DFT results

ωB97M-V/SMD//B3LYP-D4 run on Si–O bond cleavage in the silicon oxynitride cluster model SiF3-OSi(NH2)3 by F⁻ in aqueous solution, associative pathway, 3 additional explicit waters, etchant concentration 1 mol/L (remark: this method missed its lab check) finished: gas-phase electronic contribution to the activation free energy at 25 °C = 53.9 kJ/mol, solvation part of ΔG_act (continuum model, T = 25 °C) = 3.6 kJ/mol, ZPE correction to the activation free energy at 25 °C = -3.3 kJ/mol, thermal enthalpy term in the activation free energy at 25 °C = 0.2 kJ/mol, −TΔ‡S (25 °C) = -4.3 kJ/mol
ωB97M-V/SMD//B3LYP-D4 run on Si–N bond cleavage by F⁻ in the silicon nitride cluster model Si(NH2)(OH)2-N(SiH3)2 in aqueous solution, associative pathway, 3 additional explicit waters, etchant concentration 1 mol/L (remark: this method missed its lab check; ωB97M-V's Si-N barriers are far below those from measured etch rates) finished: gas-phase electronic contribution to the activation free energy at 25 °C = -94.6 kJ/mol, solvation part of ΔG_act (continuum model, T = 25 °C) = 91.2 kJ/mol, ZPE correction to the activation free energy at 25 °C = 17.3 kJ/mol, thermal enthalpy term in the activation free energy at 25 °C = -7.6 kJ/mol, −TΔ‡S (25 °C) = 73.9 kJ/mol
ωB97M-V/SMD//B3LYP-D4 run on splitting of GeF3-OGe(OH)3 (GeO2 model cluster) at the Ge–O bond by H2O2 (its O–O bond remaining unbroken) under aqueous conditions, associative pathway, 3 additional explicit waters, etchant concentration 1 mol/L (remark: this method missed its lab check) finished: gas-phase electronic contribution to the activation free energy at 25 °C = 47.3 kJ/mol, solvation part of ΔG_act (continuum model, T = 25 °C) = -7.7 kJ/mol, ZPE correction to the activation free energy at 25 °C = 1.5 kJ/mol, thermal enthalpy term in the activation free energy at 25 °C = -3.3 kJ/mol, −TΔ‡S (25 °C) = 5.6 kJ/mol
ωB97M-V/SMD//B3LYP-D4 run on oxidative attack of peracetic acid on the Si–Ge bond of SiH2F–GeH3 (a cluster mimicking SiGe) in aqueous medium, 3 extra explicit H2O, [etchant] = 1 M, multistep oxidation pathway (remark: this method missed its lab check; ωB97M-V's barriers for Ge and SiGe are far above those from measured etch rates) finished: gas-phase electronic contribution to the activation free energy at 25 °C = 62.2 kJ/mol, solvation part of ΔG_act (continuum model, T = 25 °C) = -40.4 kJ/mol, ZPE correction to the activation free energy at 25 °C = 0.1 kJ/mol, thermal enthalpy term in the activation free energy at 25 °C = -0.3 kJ/mol, −TΔ‡S (25 °C) = 51.6 kJ/mol
ωB97M-V/SMD//B3LYP-D4 run on HF2⁻-induced splitting of Y(OH)F(H2O)-OY(OH)2(H2O) (Y2O3 model cluster) at its Y–O bond under aqueous conditions, with 3 extra explicit water molecules and 1 M etchant, route where the new group first attaches to the metal (remark: this method missed its lab check; rough, as its top isn't a saddle; the metal has fewer neighbors than in many solids, so may react far more easily than its film; the metal may hold too few waters; ωB97M-V's barriers on metals are below measured ones; forms with a further bridge, which can be much lower, were left out) finished: gas-phase electronic contribution to the activation free energy at 25 °C = 32.2 kJ/mol, solvation part of ΔG_act (continuum model, T = 25 °C) = 18.8 kJ/mol, ZPE correction to the activation free energy at 25 °C = -6.0 kJ/mol, thermal enthalpy term in the activation free energy at 25 °C = -2.0 kJ/mol, −TΔ‡S (25 °C) = 3.0 kJ/mol
ωB97M-V/SMD//B3LYP-D4 run on aqueous cleavage of the Al-N bond of [Al(OH)3-NH2]⁻ (a cluster model of AlN in an alkali) by H2O2 (keeping its O-O bond), with 3 extra explicit water molecules and 1 M etchant, route where the new group first attaches to the metal (remark: this method missed its lab check; the metal has fewer neighbors than in many solids, so may react far more easily than its film; the metal may hold too few waters; ωB97M-V's barriers on metals are below measured ones) finished: gas-phase electronic contribution to the activation free energy at 25 °C = 128.0 kJ/mol, solvation part of ΔG_act (continuum model, T = 25 °C) = -77.0 kJ/mol, ZPE correction to the activation free energy at 25 °C = -6.1 kJ/mol, thermal enthalpy term in the activation free energy at 25 °C = 0.2 kJ/mol, −TΔ‡S (25 °C) = -2.4 kJ/mol
ωB97M-V/SMD//B3LYP-D4 run on Si-H bond cleavage in Si(SiH3)2(OH)-H (Si cluster model) by aqueous F⁻, associative pathway, 3 additional explicit waters, etchant concentration 1 mol/L (remark: this method missed its lab check) finished: gas-phase electronic contribution to the activation free energy at 25 °C = -67.0 kJ/mol, solvation part of ΔG_act (continuum model, T = 25 °C) = 89.6 kJ/mol, ZPE correction to the activation free energy at 25 °C = -0.1 kJ/mol, thermal enthalpy term in the activation free energy at 25 °C = -5.5 kJ/mol, −TΔ‡S (25 °C) = 66.9 kJ/mol
ωB97M-V/SMD//B3LYP-D4 run on the aqueous cleavage of the Si-O bond of Si(OH)F2-OSi(OH)3 (a cluster model of SiO2) by water (helped by H3PO4), 3 further explicit waters, etchant at 1 mol/L, associative path (remark: this method missed its lab check) finished: gas-phase electronic contribution to the activation free energy at 25 °C = -66.0 kJ/mol, solvation part of ΔG_act (continuum model, T = 25 °C) = 42.6 kJ/mol, ZPE correction to the activation free energy at 25 °C = 14.9 kJ/mol, thermal enthalpy term in the activation free energy at 25 °C = -6.9 kJ/mol, −TΔ‡S (25 °C) = 72.1 kJ/mol
ωB97M-V/SMD//B3LYP-D4 run on splitting of Sc(OH)2(H2O)-OSc(OH)2(H2O) (Sc2O3 model cluster) at the Sc–O bond by H2O2 (its O–O bond remaining unbroken) under aqueous conditions, with 3 extra explicit water molecules and 1 M etchant, route where the new group first attaches to the metal (remark: this method missed its lab check; the metal has fewer neighbors than in many solids, so may react far more easily than its film; the metal may hold too few waters; ωB97M-V's barriers on metals are below measured ones; forms with a further bridge, which can be much lower, were left out) finished: gas-phase electronic contribution to the activation free energy at 25 °C = -20.2 kJ/mol, solvation part of ΔG_act (continuum model, T = 25 °C) = 63.5 kJ/mol, ZPE correction to the activation free energy at 25 °C = -0.1 kJ/mol, thermal enthalpy term in the activation free energy at 25 °C = -6.5 kJ/mol, −TΔ‡S (25 °C) = 12.3 kJ/mol
ωB97M-V/SMD//B3LYP-D4 run on combined attack of H3PO4(aq) and H3O⁺(aq) that cleaves the Si–N bond in silicon nitride modeled as the cluster Si(NHSiH3)2F-NHSiH3, 1 M pre-complexed etchant, +3 explicit H2O, associative route (remark: this method missed its lab check; ωB97M-V's Si-N barriers are far below those from measured etch rates) finished: gas-phase electronic contribution to the activation free energy at 25 °C = -69.2 kJ/mol, solvation part of ΔG_act (continuum model, T = 25 °C) = 25.3 kJ/mol, ZPE correction to the activation free energy at 25 °C = 9.8 kJ/mol, thermal enthalpy term in the activation free energy at 25 °C = 1.1 kJ/mol, −TΔ‡S (25 °C) = 53.6 kJ/mol
ωB97M-V/SMD//B3LYP-D4 run on the aqueous cleavage of the Sn-O bond of Sn(OH)2F-OSn(OH)3 (a cluster model of SnO2) by acid hydrolysis with H3O⁺, 3 further explicit waters, etchant at 1 mol/L, hydrolysis (remark: this method missed its lab check; the metal has fewer neighbors than in many solids, so may react far more easily than its film; the metal may hold too few waters; ωB97M-V's barriers on metals are below measured ones; forms with a further bridge, which can be much lower, were left out) finished: gas-phase electronic contribution to the activation free energy at 25 °C = 49.2 kJ/mol, solvation part of ΔG_act (continuum model, T = 25 °C) = -3.9 kJ/mol, ZPE correction to the activation free energy at 25 °C = -1.4 kJ/mol, thermal enthalpy term in the activation free energy at 25 °C = -2.2 kJ/mol, −TΔ‡S (25 °C) = 3.9 kJ/mol
ωB97M-V/SMD//B3LYP-D4 run on Si–Si bond-breaking reaction of NH4⁺/F⁻ with Si(SiH3)(OH)2-SiH3, a cluster model for silicon, in water, 1 M pre-complexed etchant, +3 explicit H2O, associative route (remark: this method missed its lab check) finished: gas-phase electronic contribution to the activation free energy at 25 °C = -55.1 kJ/mol, solvation part of ΔG_act (continuum model, T = 25 °C) = 32.2 kJ/mol, ZPE correction to the activation free energy at 25 °C = 7.4 kJ/mol, thermal enthalpy term in the activation free energy at 25 °C = -0.7 kJ/mol, −TΔ‡S (25 °C) = 56.5 kJ/mol
ωB97M-V/SMD//B3LYP-D4 run on Si–Ge bond cleavage in Si(GeH3)2F-GeH3 (a cluster model of SiGe) by HF in aqueous solution, associative pathway, 3 additional explicit waters, etchant concentration 1 mol/L (remark: this method missed its lab check; ωB97M-V's barriers for Ge and SiGe are far above those from measured etch rates) finished: gas-phase electronic contribution to the activation free energy at 25 °C = 99.1 kJ/mol, solvation part of ΔG_act (continuum model, T = 25 °C) = -71.2 kJ/mol, ZPE correction to the activation free energy at 25 °C = 1.7 kJ/mol, thermal enthalpy term in the activation free energy at 25 °C = 3.1 kJ/mol, −TΔ‡S (25 °C) = 44.4 kJ/mol
ωB97M-V/SMD//B3LYP-D4 run on the aqueous cleavage of the Si-N bond of Si(NH2)2F-NHSiH3 (a cluster model of silicon nitride) by H2F3⁻, 3 further explicit waters, etchant at 1 mol/L, associative path (remark: this method missed its lab check; probably overstates the barrier, as another protonated group would leave first; ωB97M-V's Si-N barriers are far below those from measured etch rates) finished: gas-phase electronic contribution to the activation free energy at 25 °C = 40.3 kJ/mol, solvation part of ΔG_act (continuum model, T = 25 °C) = 16.2 kJ/mol, ZPE correction to the activation free energy at 25 °C = -9.9 kJ/mol, thermal enthalpy term in the activation free energy at 25 °C = 1.9 kJ/mol, −TΔ‡S (25 °C) = -5.9 kJ/mol
ωB97M-V/SMD//B3LYP-D4 run on the aqueous oxidation of the Si-Si bond of Si(SiH3)2(OH)-SiH3 (a cluster model of silicon) by HO2⁻, 3 further explicit waters, etchant at 1 mol/L, multistep oxidation (remark: this method missed its lab check) finished: gas-phase electronic contribution to the activation free energy at 25 °C = 15.5 kJ/mol, solvation part of ΔG_act (continuum model, T = 25 °C) = 8.7 kJ/mol, ZPE correction to the activation free energy at 25 °C = 1.0 kJ/mol, thermal enthalpy term in the activation free energy at 25 °C = -2.8 kJ/mol, −TΔ‡S (25 °C) = 8.2 kJ/mol
ωB97M-V/SMD//B3LYP-D4 run on aqueous cleavage of the Ge-H bond of GeH(GeH3)2-H (a cluster model of germanium) by two HF, with 3 extra waters treated explicitly, 1 mol L⁻¹ preassembled etchant, direct pathway involving no adduct (remark: this method missed its lab check; ωB97M-V's barriers for Ge and SiGe are far above those from measured etch rates) finished: gas-phase electronic contribution to the activation free energy at 25 °C = 119.2 kJ/mol, solvation part of ΔG_act (continuum model, T = 25 °C) = -31.0 kJ/mol, ZPE correction to the activation free energy at 25 °C = -3.0 kJ/mol, thermal enthalpy term in the activation free energy at 25 °C = 1.8 kJ/mol, −TΔ‡S (25 °C) = 52.1 kJ/mol
ωB97M-V/SMD//B3LYP-D4 run on peracetic acid oxidation of the Ge–Ge bond of the Ge model cluster GeF3–GeH3 in water, 3 extra explicit H2O, [etchant] = 1 M, multistep oxidation pathway (remark: this method missed its lab check; B3LYP-D4 and ωB97M-V disagree, so the saddle may be misplaced; ωB97M-V's barriers for Ge and SiGe are far above those from measured etch rates) finished: gas-phase electronic contribution to the activation free energy at 25 °C = 127.6 kJ/mol, solvation part of ΔG_act (continuum model, T = 25 °C) = -100.2 kJ/mol, ZPE correction to the activation free energy at 25 °C = 1.4 kJ/mol, thermal enthalpy term in the activation free energy at 25 °C = 4.0 kJ/mol, −TΔ‡S (25 °C) = 45.1 kJ/mol
ωB97M-V/SMD//B3LYP-D4 run on the aqueous cleavage of the Ge-Ge bond of GeH(OH)2-GeH3 (a cluster model of germanium) by HF, 3 further explicit waters, etchant at 1 mol/L, associative path (remark: this method missed its lab check; ωB97M-V's barriers for Ge and SiGe are far above those from measured etch rates) finished: gas-phase electronic contribution to the activation free energy at 25 °C = 79.3 kJ/mol, solvation part of ΔG_act (continuum model, T = 25 °C) = 3.6 kJ/mol, ZPE correction to the activation free energy at 25 °C = 5.9 kJ/mol, thermal enthalpy term in the activation free energy at 25 °C = -2.2 kJ/mol, −TΔ‡S (25 °C) = 54.9 kJ/mol
ωB97M-V/SMD//B3LYP-D4 run on NH3-promoted Si–N hydrolysis of the silicon nitride model cluster Si(NH2)3-NHSiH3 in water, associative pathway, 3 additional explicit waters, etchant concentration 1 mol/L (remark: this method missed its lab check; ωB97M-V's Si-N barriers are far below those from measured etch rates) finished: gas-phase electronic contribution to the activation free energy at 25 °C = 53.7 kJ/mol, solvation part of ΔG_act (continuum model, T = 25 °C) = -44.9 kJ/mol, ZPE correction to the activation free energy at 25 °C = 5.4 kJ/mol, thermal enthalpy term in the activation free energy at 25 °C = -3.0 kJ/mol, −TΔ‡S (25 °C) = 58.8 kJ/mol
ωB97M-V/SMD//B3LYP-D4 run on the aqueous cleavage of the Si-N bond of SiF3-NHSiH3 (a cluster model of silicon nitride) by water (helped by H2PO4⁻), 3 further explicit waters, etchant at 1 mol/L, associative path (remark: this method missed its lab check; ωB97M-V's Si-N barriers are far below those from measured etch rates) finished: gas-phase electronic contribution to the activation free energy at 25 °C = -3.0 kJ/mol, solvation part of ΔG_act (continuum model, T = 25 °C) = 61.5 kJ/mol, ZPE correction to the activation free energy at 25 °C = -5.7 kJ/mol, thermal enthalpy term in the activation free energy at 25 °C = 1.2 kJ/mol, −TΔ‡S (25 °C) = -5.3 kJ/mol
ωB97M-V/SMD//B3LYP-D4 run on aqueous cleavage of the Si-Cl bond of Si(SiH3)3-Cl (a cluster model of silicon after a halogen's etch) by HO2⁻ (keeping its O-O bond), associative pathway, 3 additional explicit waters, etchant concentration 1 mol/L (remark: this method missed its lab check; rough, as its top isn't a saddle) finished: gas-phase electronic contribution to the activation free energy at 25 °C = -94.2 kJ/mol, solvation part of ΔG_act (continuum model, T = 25 °C) = 74.7 kJ/mol, ZPE correction to the activation free energy at 25 °C = 4.2 kJ/mol, thermal enthalpy term in the activation free energy at 25 °C = -0.2 kJ/mol, −TΔ‡S (25 °C) = 54.0 kJ/mol
ωB97M-V/SMD//B3LYP-D4 run on aqueous cleavage of the Si-F bond of Si(SiH3)3-F (a cluster model of silicon after a halogen's etch) by water (helped by NH4⁺), reactants plus 3 explicit H2O, etchant conc. 1 M, direct non-adduct route (remark: this method missed its lab check) finished: gas-phase electronic contribution to the activation free energy at 25 °C = 35.2 kJ/mol, solvation part of ΔG_act (continuum model, T = 25 °C) = -17.0 kJ/mol, ZPE correction to the activation free energy at 25 °C = 4.5 kJ/mol, thermal enthalpy term in the activation free energy at 25 °C = -3.5 kJ/mol, −TΔ‡S (25 °C) = 60.9 kJ/mol
ωB97M-V/SMD//B3LYP-D4 run on aqueous cleavage of the Si-N bond of SiCl(OH)2-NHSiH3 (a cluster model of nitride with leftover Cl) by H3PO4, associative pathway, 3 additional explicit waters, etchant concentration 1 mol/L (remark: this method missed its lab check; ωB97M-V's Si-N barriers are far below those from measured etch rates) finished: gas-phase electronic contribution to the activation free energy at 25 °C = -127.1 kJ/mol, solvation part of ΔG_act (continuum model, T = 25 °C) = 91.9 kJ/mol, ZPE correction to the activation free energy at 25 °C = 11.7 kJ/mol, thermal enthalpy term in the activation free energy at 25 °C = -4.4 kJ/mol, −TΔ‡S (25 °C) = 66.5 kJ/mol
ωB97M-V/SMD//B3LYP-D4 run on aqueous cleavage of the Si-N bond of Si(NH2)3-N(SiH3)2 (a cluster model of silicon nitride) by HO2⁻ (keeping its O-O bond), associative pathway, 3 additional explicit waters, etchant concentration 1 mol/L (remark: this method missed its lab check; ωB97M-V's Si-N barriers are far below those from measured etch rates) finished: gas-phase electronic contribution to the activation free energy at 25 °C = -69.2 kJ/mol, solvation part of ΔG_act (continuum model, T = 25 °C) = 68.6 kJ/mol, ZPE correction to the activation free energy at 25 °C = 15.2 kJ/mol, thermal enthalpy term in the activation free energy at 25 °C = -4.7 kJ/mol, −TΔ‡S (25 °C) = 63.0 kJ/mol